Computed values

| compound | space group | case | functional | remark | result |
|---|---|---|---|---|---|
| Al$_3$Sc | Pm$\bar{3}$m, no. 221 | H atoms dispersed at random in the lattice interstices, 12.0 per 100 host sites, initial site from a DFT search | PBEsol | the interstitials may not be on their most stable site | typical H–H nearest-neighbor distance 3.03 Å; typical interatomic distance from hydrogen to the closest scandium atom 2.05 Å; typical interatomic distance from hydrogen to the closest aluminum atom 1.85 Å; typical Sc–Sc nearest-neighbor distance 4.02 Å; typical interatomic distance from scandium to the closest aluminum atom 2.83 Å; typical Al–Al nearest-neighbor distance 2.82 Å |
| NiSi | Pnma | randomly placed interstitial H atoms, 12.0 per 100 lattice sites | PBEsol | - | typical H–H nearest-neighbor distance 3.29 Å; typical interatomic distance from hydrogen to the closest nickel atom 1.67 Å; typical interatomic distance from hydrogen to the closest silicon atom 1.96 Å; typical Ni–Ni nearest-neighbor distance 2.66 Å; typical interatomic distance from nickel to the closest silicon atom 2.28 Å; typical Si–Si nearest-neighbor distance 2.61 Å |
| TiN | Fm$\bar{3}$m, no. 225 | H randomly substituted for N, 12.0 defects per 100 lattice sites, i.e. 24% of the N sublattice | PBEsol | - | typical H–H nearest-neighbor distance 2.94 Å; typical interatomic distance from hydrogen to the closest nitrogen atom 2.93 Å; typical interatomic distance from hydrogen to the closest titanium atom 2.07 Å; typical N–N nearest-neighbor distance 2.96 Å; typical interatomic distance from nitrogen to the closest titanium atom 2.04 Å; typical Ti–Ti nearest-neighbor distance 2.88 Å |
| Co | P6$_3$/mmc, no. 194 | H atoms dispersed at random in the lattice interstices, defect-to-lattice-site ratio 6.2:100, initial spin moments aligned parallel | PBEsol | - | typical H–H nearest-neighbor distance 3.30 Å; typical interatomic distance from hydrogen to the closest cobalt atom 1.76 Å; typical Co–Co nearest-neighbor distance 2.41 Å |
| TaN | Fm-3m | randomly placed H atoms on N sites, 2.9 per 100 lattice sites, or 6% of the N sites | PBEsol | the perfect host distorts too | typical H–H nearest-neighbor distance 3.90 Å; typical interatomic distance from hydrogen to the closest nitrogen atom 3.01 Å; typical interatomic distance from hydrogen to the closest tantalum atom 2.03 Å; typical N–N nearest-neighbor distance 2.89 Å; typical interatomic distance from nitrogen to the closest tantalum atom 2.17 Å; typical Ta–Ta nearest-neighbor distance 2.86 Å |
| TaC | Fm-3m | randomly placed H atoms on C sites, 2.9 per 100 lattice sites, or 6% of the C sites | PBEsol | - | typical H–H nearest-neighbor distance 4.64 Å; typical interatomic distance from hydrogen to the closest carbon atom 3.08 Å; typical interatomic distance from hydrogen to the closest tantalum atom 2.21 Å; typical C–C nearest-neighbor distance 3.13 Å; typical interatomic distance from carbon to the closest tantalum atom 2.20 Å; typical Ta–Ta nearest-neighbor distance 3.10 Å |
| NiSi$_2$ | Fm$\bar{3}$m, no. 225 | H atoms dispersed at random in the lattice interstices, 2.9 defects per 100 lattice sites | PBEsol | - | typical H–H nearest-neighbor distance 4.38 Å; typical interatomic distance from hydrogen to the closest nickel atom 2.71 Å; typical interatomic distance from hydrogen to the closest silicon atom 2.21 Å; typical Ni–Ni nearest-neighbor distance 3.77 Å; typical interatomic distance from nickel to the closest silicon atom 2.32 Å; typical Si–Si nearest-neighbor distance 2.67 Å |
| Mo$_2$N | I4$_1$/amd, no. 141 | H randomly substituted for N, 12.0 defects per 100 lattice sites, i.e. 36% of the N sublattice | PBEsol | the perfect host distorts too; even the perfect host changes shape in PBEsol, so it may not keep this structure | typical H–H nearest-neighbor distance 2.80 Å; typical interatomic distance from hydrogen to the closest nitrogen atom 2.89 Å; typical interatomic distance from hydrogen to the closest molybdenum atom 2.00 Å; typical N–N nearest-neighbor distance 2.83 Å; typical interatomic distance from nitrogen to the closest molybdenum atom 2.07 Å; typical Mo–Mo nearest-neighbor distance 2.75 Å |
| ZrN | Fm$\bar{3}$m, no. 225 | H randomly substituted for N, 2.9 defects per 100 lattice sites, i.e. 6% of the N sublattice | PBEsol | - | typical H–H nearest-neighbor distance 4.81 Å; typical interatomic distance from hydrogen to the closest nitrogen atom 3.22 Å; typical interatomic distance from hydrogen to the closest zirconium atom 2.30 Å; typical N–N nearest-neighbor distance 3.20 Å; typical interatomic distance from nitrogen to the closest zirconium atom 2.26 Å; typical Zr–Zr nearest-neighbor distance 3.18 Å |